Calculated properties

According to r2SCAN+rVV10, the (010) surface plane of MnLiF<sub>4</sub> (P2<sub>1</sub>/c, #14) (4.6 Å film) has an ionisation energy of 7.84 eV.